## Mg2CdZn2Se5 [I-4m2], (100) surface, 4.1 Å film
PBEsol+D3 results
remark: doubtful: it includes the strain energy of another functional's geometry
surface energy σ: 0.58 J m⁻²

## rhombohedral Fe₃Ga₂ (101̄1) [R3̄m], 10.1 Å film
PBEsol results
magnetic moment: 1.28 Bohr magnetons per atom

## hexagonal Al₃CuNi₂Y₃ [P6̄2m]
vdW-DF3-opt2 results
average DOS within approximately ±0.2 eV of the Fermi level: 0.661 states/eV per atom

## orthorhombic Cu₅PtSc₆ (010) [Cmmm], 13.6 Å film
WC results
remark: doubtful: it includes the strain energy of another functional's geometry
surface energy σ: 1.64 J m⁻²

## orthorhombic ordered Sc₀.₈Ga₀.₂N (010) [Immm], 4.5 Å film
HSE06 results
calculated VBM–CBM gap: 2.09 eV

## Cu2ZnGeTe4 [I-42m]
PBE0 results
remark: doubtful
calculated largest gap near E_F: 1.169 eV

## triclinic Co₃Fe₂Pd₃ [P1̄]
HSE06 results
average DOS within approximately ±0.4 eV of the Fermi level: 0.372 states/eV per atom
electron spin polarization in an energy window around E_F: -41.29 %
largest local spin magnetic moment μ_spin: 3.238 Bohr magnetons

## monoclinic Br₂Cl₂Hf [P2/c], vanadium dopant on a Hf site, 1 in 6
r2SCAN+D3(BJ) results
energy of substitution: 3.53 eV

## PbCd3Se2TeS [Fmm2]
PET-OMat-S (machine-learned potential) results
cell volume per atom: 32.8 Å^3/atom

## Sc2MnNiO6 [P21/c], neutral Ni vacancy, 40-atom cell
r2SCAN+rVV10 results
remark: not the ground state
calculated largest gap near E_F: 0.442 eV
calculated energy of the lowest unoccupied state relative to the highest occupied state: 0.000 eV

## tetragonal Al₃AsP₂ [P4̄m2], Pb dopant on an Al site (Pb_{Al}) (site 4 of 4), 1 in 24
PET-OMat-S (machine-learned potential) results
energy of substitution: 1.86 eV

## HfZr2TiN4 [P-6m2], (11-20) surface, 7.7 Å film
optB88-vdW results
remark: doubtful: it includes the strain energy of another functional's geometry
surface energy σ: 2.74 J m⁻²